First-principles data

GaN(0001), with three Cl for every four top Ga atoms, reaction Ga* + Cl* + CH4(g) → Ga(CH3)* + HCl(g) at a top Ga atom (originally bonded to 3 N and 2 Cl), 1.05 nm² cell; rev-vdW-DF2//r2SCAN+rVV10 (remark: not checked against measurements; the polar slab has an unscreened field); reaction energy of the ligand uptake step 1.27 eV
HfO2(-111) (monoclinic, chlorinated surface, 9.2 Cl/nm²), reaction Hf(NH3)* + NH3(g) → Hf(NH3)2* at a top Hf atom (originally bonded to 4 O and 3 Cl), 1.31 nm² cell; HSE06-D3(BJ)//r2SCAN+rVV10 (remark: not checked against measurements; includes the strain of a crowded layer; may include a rearrangement of the surface); reaction energy of the ligand uptake step -0.87 eV
bare (010) face of beta-phase Ga2O3, reaction GaCl3* + TMEDA(g) → GaCl3(TMEDA)* (TMEDA = tetramethylethylenediamine) at a top Ga atom (originally bonded to 3 O), 1.37 nm² cell; rev-vdW-DF2//r2SCAN+rVV10 (remark: not checked against measurements; a state may be metastable; the surface is metastable, as it has a lower form); reaction energy of the ligand uptake step -0.83 eV
5-fold site of α-AlF3(01-12), reaction Al* + F* + SiI4(g) → AlI* + SiFI3(g) at a top Al atom (originally bonded to 5 F), 1.92 nm² cell; ωB97M-V//r2SCAN+rVV10 (remark: not checked against measurements; a state may be metastable); reaction energy of the ligand uptake step 0.40 eV
fluorinated α-Al2O3(0001), θ(F) = 10.2 nm⁻², reaction Al(acac)* + F* + Sn(acac)2(g) → Al(acac)2* + SnF(acac)(g) at a top Al atom (originally bonded to 3 F and 3 O), in a rebuilt form of the surface, 1.37 nm² cell; rev-vdW-DF2//r2SCAN+rVV10 (remark: not checked against measurements; crowded by its periodic images; the starting site has a lower form; the surface has many rebuilt forms, and lower ones may exist); reaction energy of the ligand uptake step -0.70 eV
SnF4(001) slab, reaction SnCl* + F* + HCl(g) → SnCl2* + HF(g) at a top Sn atom (originally bonded to 6 F), 1.65 nm² cell; rev-vdW-DF2//r2SCAN+rVV10 (remark: not checked against measurements; a state may be metastable); reaction energy of the ligand uptake step 0.32 eV
ZrO2(-111) (monoclinic, fluorinated surface, 18.0 F/nm²), reaction Zr(NMe2)* + F* + HNMe2(g) → Zr(NMe2)2* + HF(g) at a top Zr atom (originally bonded to already come out onto the surface, 6.4 Å from its site, and has 6 F), in a rebuilt form of the surface, 1.33 nm² cell; ωB97M-V//r2SCAN+rVV10 (remark: not checked against measurements; includes a rearrangement of the surface; the surface has many rebuilt forms, and lower ones may exist; the surface is metastable, as it has a lower form); reaction energy of the ligand uptake step 0.96 eV
fluorinated bixbyite In2O3(111), F areal density 3.4 × 10¹⁴ cm⁻², reaction In* + F* + HCl(g) → InCl* + HF(g) at a top In atom (originally bonded to 3 O and 3 F), 1.78 nm² cell; RPBE//r2SCAN+rVV10 (remark: not checked against measurements); reaction energy of the ligand uptake step -0.18 eV